Calculated properties

| compound | space group | system | method | remark | result |
|---|---|---|---|---|---|
| first intermediate in the aqueous cleavage of the Si-O bond of Si(OH)3-OAs(OH)2 (a cluster model of arsenic-doped oxide) by H2F3⁻ | - | 3 further explicit waters, etchant at 1 mol/L, associative path; at this point: adduct | B3LYP-D4/C-PCM | - | Si-O distance (bond to the leaving group) 1.719 Å; Si-F distance (new bond) 1.753 Å; angle between the new bond and the bond to the leaving group 176 degrees |
| wurtzite CdSe (P63mc) with In on 1.39% of the Cd sites (2.4×10²⁰ cm⁻³) | - | periodic array of neutral dopants, at the undoped r2SCAN+rVV10 lattice, no spin-orbit coupling | r2SCAN | not checked against measurements | Fermi level above the conduction band edge (undoped host with as many electrons in jellium) 0.815 eV |
| amorphous In-Ga-Zn oxide (In:Ga:Zn = 10:1:1) | - | O atom (bonded to 4 In; 3.77 Å from the defect) (the higher in shift of 2 such) at an O vacancy with one H 3.3 Å away (charge -1; as H on metal; the missing O was bonded to 2 Ga and 1 Zn; the metals nearest to the vacant site are Ga at 1.6 Å, In at 2.0 Å, Ga at 2.2 Å, Zn at 3.3 Å and In at 3.7 Å) | r2SCAN | not checked against measurements; a learned potential made the glass; it may ionize in a larger cell; metals trap two of the electrons, and in HSE06 such forms are almost never as stable as charge +1; includes a lasting rearrangement of the glass; without the cell's charged background, about 0.2 eV higher per unit of positive charge; with the core hole its sign may differ | initial-state O 1s binding-energy shift (relative to its element's mean in the defect-free film) -0.08 eV; initial-state O 1s binding-energy shift (relative to the same atom without the defect) 0.12 eV |
| scission of surface-bound Mo(CH3)F5 into surface-bound MoF5 and CH3 on Mo(111) | - | - | harmonic transition-state theory on r2SCAN+rVV10//rev-vdW-DF2 | the same calculation in rev-vdW-DF2 missed its lab check on barriers; a lower path, on which other bonds change too, may exist; only an estimate, as no saddle converged | log10 of the forward rate constant in s⁻¹ (200 °C) -1.4; log10 of the forward rate constant in s⁻¹ (300 °C) 1.0; log10 of the forward rate constant in s⁻¹ (400 °C) 2.7; log10 of the backward rate constant in s⁻¹ (300 °C, per site at unit coverages) -8.3 |
| cubic yttrium oxide | - | O interstitial (O_i), total magnetic moment 0 μB for q = +2 and 1 μB for q = +1 | HISS | the carrier changes its orbital on the way; one vibration describes it poorly; the host also self-traps holes; such barriers missed their lab check, and real ones can be far lower | classical capture barrier from the configuration-coordinate curves (hole capture at charge +1) 1.83 eV |
| amorphous In-Ga-O with In:Ga = 3:1 | - | O atom (bonded to 3 In and 1 Ga; 3.72 Å from the defect) at interstitial H (charge -1; as a hydroxyl; nearest metals Ga at 2.3 Å, In at 2.6 Å, In at 2.8 Å, Ga at 3.0 Å and In at 3.3 Å) | LAK on r2SCAN geometries | such values missed their lab check; a learned potential made the glass; the structure isn't a minimum in HSE06; it may ionize in a larger cell; metals trap two of the electrons, and in HSE06 such forms are almost never as stable as charge +1; includes a lasting rearrangement of the glass | quadrupole coupling C_Q of ¹⁷O -4.06 MHz |
| clean Cu(100) | - | ordered monolayer of the alkyne C8H6 (R-C≡CH → RCC* + ½ H2, R = phenyl), 5.26 × 10¹⁴ molecules/cm², 2 per cell | r2SCAN+rVV10 on rev-vdW-DF2 geometries | not checked against measurements | reaction energy per molecule (from the uncoated surface and the gas, negative if favourable) -1.60 eV; work function of the uncoated surface 4.67 eV |
| rock salt magnesium oxide | - | Al–Ti complex (AlMg–TiMg), charge 0, spin 3/2, about C2v symmetry, nucleus: Mg with 6 O at 2.09 to 2.33 Å, 2.95 Å from the atom with the most spin, mean of 2 alike | HSE06 | the isotropic part lacks core polarization | isotropic ²⁵Mg hyperfine coupling a -1.99 MHz; axial ²⁵Mg hyperfine coupling b (A∥ = a + 2b) -0.28 MHz |
| wurtzite GaN | P63mc | In on Ga's site next to interstitial F, charge 0, spin 1/2, about C1 symmetry, nucleus: Ga with 4 N at 1.91 to 1.94 Å, 1.91 Å from the atom with the most spin | DD-PBE0 on HSE06 geometries | this charge is never the stable one | quadrupole coupling eQVzz/h of ⁶⁹Ga 14.5 MHz; net spin on the atom (in its Voronoi cell) 0.001 electrons |
| amorphous In-Zn oxide (In:Zn = 1:1) | - | Zn atom (bonded to 3 O; to 4 O without the defect; 1.70 Å from the defect) at an O vacancy (charge 0; the missing O was bonded to 2 In and 2 Zn; nearest metals Zn at 1.7 Å, In at 1.8 Å, In at 2.1 Å, Zn at 2.3 Å and Zn at 3.0 Å) | r2SCAN | not checked against measurements; a learned potential made the glass; with the core hole its sign may differ | initial-state Zn 1s binding-energy shift (relative to its element's mean in the defect-free film) 0.84 eV; initial-state Zn 1s binding-energy shift (relative to the same atom without the defect) 0.69 eV |
| wurtzite aluminum nitride | P63mc, no. 186 | Ca–Zn complex (CaAl–ZnAl), charge 0, spin 1, about C1 symmetry, nucleus: N with 2 Al at 1.86 Å, 1 Zn at 2.04 Å and 1 Ca at 2.20 Å, 3.8 Å from the atom with the most spin | DD-PBE0 on HSE06 geometries | - | isotropic ¹⁴N hyperfine coupling a 10.5 MHz; axial ¹⁴N hyperfine coupling b (A∥ = a + 2b) 17.0 MHz; quadrupole coupling eQVzz/h of ¹⁴N 5.39 MHz; net spin on the atom (in its Voronoi cell) 0.725 electrons |
| gas-phase abstraction Ru(PhEt)(chd) + F → Ru(cyclo[C(CH2CH2)CHCHCHCHCH])(chd) + HF | - | PhEt: ethylbenzene, chd: 1,3-cyclohexadiene | PW6B95-D3(BJ)//ωB97X-D3(BJ) | the same calculation in ωB97M-V missed its lab check on transition metals' reaction enthalpies | reaction enthalpy at 298 K -139.8 kJ/mol |
| SiHI2 on NiSi(111) with mixed Ni/Si termination and a Me-amd precoverage of 1.9 per nm² | - | 1.54 nm² cell, Me-amd: N,N'-dimethylacetamidinate | r2SCAN+rVV10//rev-vdW-DF2 | the same calculation in rev-vdW-DF2 missed its lab check on clean surfaces; the layer rearranges into a higher form than its reference, and a lower one may exist; an adsorbed state may be short-lived; the search may have missed a lower arrangement of the layer; the clean surface's cell may differ in width | change in adsorption energy from the clean surface (positive if weaker) 0.19 eV |
| the reaction HCOOH* → CHOH* + O* on Ir(111) precovered with 1.9 acac per nm² | - | 1.61 nm² cell, acac: acetylacetonate | RPBE//rev-vdW-DF2 | not checked against measurements | reaction energy (each species adsorbed separately) 0.31 eV |
| amorphous Ga-Zn-O with Ga:Zn = 1:5 | - | Zn atom (bonded to 4 O; 3.31 Å from the defect) at an O vacancy holding one H (charge -1; as H on metal; the missing O was bonded to 1 Ga and 3 Zn; nearest metals Ga at 1.7 Å, Zn at 1.8 Å, Zn at 2.3 Å, Zn at 2.6 Å and Zn at 3.1 Å) | r2SCAN | such values missed their lab check; a learned potential made the glass; it may ionize in a larger cell; metals trap two of the electrons, and in HSE06 such forms are almost never as stable as charge +1 | quadrupole coupling C_Q of ⁶⁷Zn 14.9 MHz; field-gradient asymmetry η 0.77 |
| reaction Ni(dmap)2* → Ni(dmap)* + dmap* on Al/Ni-terminated NiAl(110) precovered with 7.3 CH3 per nm² | - | 1.64 nm² cell, dmap: 1-dimethylamino-2-propoxide | r2SCAN+rVV10//rev-vdW-DF2 | the same calculation in rev-vdW-DF2 missed its lab check on clean surfaces' barriers; the clean surface was searched harder than the layer; only an estimate, as no saddle converged; it binds differently on the clean surface; DFT didn't follow the whole path; the clean surface's value is doubtful | energy of the transition state less that on the clean surface, both relative to the gas 2.30 eV |
| clean Ni(111) | - | ordered monolayer of the carboxylic acid C9H18O2 (R-COOH → RCOO* + ½ H2, R = octyl), 4.81 × 10¹⁴ molecules/cm², 1 per cell | r2SCAN+rVV10 on rev-vdW-DF2 geometries | not checked against measurements; uncertain by about 0.2 μB | change in the ferromagnetic slab's spin moment on coating 0.0 μB per molecule |
| interfacial Ru in the Rh(111)/Si3N4(0001) coincidence interface (beta polymorph of Si3N4) | - | Γ = 1/1.56 atoms/nm², 25:3 interface supercell, twisted by 30°, Si3N4 lattice strained 2% and 2% | r2SCAN | not checked against measurements; an idealized interface, with no sites tried inside the Si3N4; the host has moments that may be an artifact; the fracture surfaces are metastable; includes a transfer of charge that parted faces wouldn't have | free-surface segregation energy from a substitutional site in bulk Rh (negative if bound) (solute on the Si3N4 fracture surface) 1.38 eV |
| B-O bond cleavage in B(OH)2-OSi(OH)3 (a borosilicate glass cluster model) by F⁻ in aqueous solution | - | no added explicit water, 1 mol L⁻¹ etchant, associative reaction path | ωB97M-V/SMD//B3LYP-D4 | this method missed its lab check; the change with temperature is unreliable; with so few waters the barrier may be far off | Gibbs energy barrier at 80 °C (largest rise from the reactants or any minimum reached first) 82.2 kJ/mol; log10 of the Eyring rate per bond in s⁻¹ (80 °C, 1 mol/L of etchant) 0.7 |
| interstitial O in amorphous In2O3 | - | at a site where it rests at charge 0 as a peroxide ion, with O bonded to In at 2.17 Å, In at 2.46 Å, In at 2.46 Å, and O bonded to In at 2.12 Å, In at 2.22 Å, Fermi level at the conduction band minimum, against ½O2 | HSE06 (relaxed in HSE06) | a learned potential made the glass; not checked against measurements, and a related check on crystals missed; one site in one model; may include the glass's own relaxation | formation energy (charge -1) 0.41 eV; formation energy (charge -2) -0.60 eV |
| cubic WN (tungsten mononitride) | Pm-3m, no. 221 | Sn-on-N substitution (SnN) | r2SCAN | not checked against measurements | solution energy (against bulk Sn and N2) 6.15 eV |
| amorphous In-Ga-Zn-O (In:Ga:Zn = 5:1:3) | - | O atom (of a hydroxyl; neighbours In at 2.11 Å (which has 6 O), Zn at 2.13 Å (5 O); H at 1.008 Å; 1.01 Å from the defect) at interstitial H (charge +1; as a hydroxyl; nearest metals In at 2.5 Å, In at 2.6 Å, Zn at 2.6 Å, In at 2.7 Å and Zn at 2.7 Å) | LAK ΔSCF on r2SCAN geometries | a learned potential made the glass; without the cell's charged background, about 0.2 eV higher per unit of positive charge | core-level O 1s binding-energy shift (relative to its element's mean in the defect-free film) 1.25 eV |
| antimonselite (antimony selenide) | - | O-on-Se substitution (OSe), 4c site, 3-fold coordinated by antimony, average site–Sb distance 2.76 Å | HSE06 | a lower state may be missing | only stable charge 0.00 e |
| 4H-silicon carbide | P63mc, no. 186 | interstitial W (W_i), 4H polytype, charge state +4 | r2SCAN | such values missed their lab check | initial-state C 1s binding-energy shift from the perfect crystal (one atom 1.9 Å from the defect's centre) 3.40 eV; initial-state C 1s binding-energy shift from the perfect crystal (mean over 2 atoms 2.2 Å from the defect's centre) 2.88 eV; initial-state C 1s binding-energy shift from the perfect crystal (mean over 2 atoms 2.3 Å from the defect's centre) 2.80 eV; initial-state C 1s binding-energy shift from the perfect crystal (one atom 2.7 Å from the defect's centre) 2.24 eV; initial-state C 1s binding-energy shift from the perfect crystal (one atom 3.5 Å from the defect's centre) 1.54 eV; initial-state C 1s binding-energy shift from the perfect crystal (one atom 3.6 Å from the defect's centre) 1.54 eV |